DFT results

amorphous TiO2 with 4.1×10¹⁴ OH/cm², reaction O-H* + MoO2Cl2 → O-MoO2Cl* + HCl at a full inhibitor layer of 3-hexyne (bound by hexyne + H* → C6H11*; 2.7 per nm²), 1.46 nm² of surface per supercell | optB88-vdW//r2SCAN+rVV10 (remark: not checked against measurements; one patch of a glass that a learned potential made; the separated products may be too high) | reaction energy (from the separated reactants to the separated products) -0.06 eV
otherwise clean Si(001)-2×1, with its top layer of Ge, reaction SiH2Cl* → SiH2* + Cl* (decomposition of an adsorbed fragment; the group's Cl moves to a surface Ge atom that is three or more bonds from its site, and its Si atom bonds to a surface Ge atom that is two bonds from its site) at the two atoms of one dimer (Ge-SiH2Cl and Ge-Cl), 2.36 nm² cell | r2SCAN+rVV10 (remark: not checked against measurements) | reaction energy (to the product, at the best site found) -0.05 eV
the reaction N2H4* → NH2NH* + H* on Ru(0001) precovered with 1.3 (Cp) per nm², 1.59 nm² cell | r2SCAN+rVV10//rev-vdW-DF2 (remark: not checked against measurements) | reaction energy (each species adsorbed separately) -0.87 eV
OH-terminated a-MoO3 (4.1 OH/nm²) as a model for molybdenum native oxide, reaction MoCl5 → MoCl4* + Cl* at a full inhibitor layer of aniline (bound by aniline + OH* → C6H6N* + H2O; 2.7 per nm²), 1.46 nm² of surface per supercell | optB88-vdW//r2SCAN+rVV10 (remark: not checked against measurements; one patch of a glass that a learned potential made) | reaction energy (from the separated reactants to the adsorbed products) -1.14 eV